AgSbSe2 (P4/mmm), under uniaxial strain of +1.5% in the [110] direction / r²SCAN / average volume per atom: 23.7 Å^3/atom
Li7TaO6 (R3), fixed Li7BiO6 cell / HSE06@PBE / computed direct gap Eg,dir: 6.491 eV
Al2AsSb (P3m1), +2% equibiaxial strain in (0001) / GGA-PBEsol (remark: doubtful: the gap is so narrow that the bands may be crossed or inverted) / computed bandgap energy: 0.14 eV
Cu3AsSe4 (I-42m), +1.5% uniaxial strain along [001], other dimensions held / GGA-PBEsol / electronic DOS in a window of about ±0.2 eV centered on the Fermi energy: 0.348 states/eV per atom / energy relative to the unstrained structure: 1.285 meV atom⁻¹ / uniaxial stress (tension positive): 1.338 GPa
InGa3Al2N6 (Cm), +1% equibiaxial strain in (001) / r²SCAN / electron band mass: 0.21 m_0
Mo4FeS8 (F-43m) / PET-OMat-S (machine-learned potential) / frequency of the lowest Γ-point optical mode (negative values denote imaginary frequencies): 105.1 cm^-1
W3Mo2 (Fmmm), +2% equibiaxial strain in (001) / GGA-PBEsol / average volume per atom: 15.9 Å^3/atom
TaNb4N5 (Cm), +3% biaxial strain in the (001) plane, other dimensions held / GGA-PBEsol / electronic DOS in a window of about ±0.2 eV centered on the Fermi energy: 0.091 states/eV per atom / energy relative to the unstrained structure: 45.99 meV atom⁻¹ / avg. in-plane stress (+ = tension): 21.88 GPa
bcc In / GGA-PBEsol / electronic DOS in a window of about ±0.2 eV centered on the Fermi energy: 0.457 states/eV per atom / mean Fermi velocity ⟨vF⟩: 15.29 10⁵ m/s / elastic stiffness coefficient c11: 41.70 GPa / elastic stiffness coefficient c12: 44.31 GPa / elastic stiffness coefficient c44: 11.06 GPa
CdSn2CuO4 (P4mm), at 1 GPa / r²SCAN (remark: doubtful) / electronic DOS in a window of about ±0.2 eV centered on the Fermi energy: 0.111 states/eV per atom
Sb2Te2Se, two-dimensional (2D) nanosheet, biaxial in-plane strain ε = +4% / PET-OMAD-S (machine-learned potential) / energy relative to the unstrained structure: 10.50 meV atom⁻¹ / avg. in-plane σ2D (tension > 0): 0.866 N/m
Sr2HfPbO6 (P4/mmm) / MACE-MPA-0+D3(BJ) (machine-learned potential) (remark: without LO-TO splitting) / highest phonon wavenumber at q = 0 (without LO–TO splitting): 736 cm^-1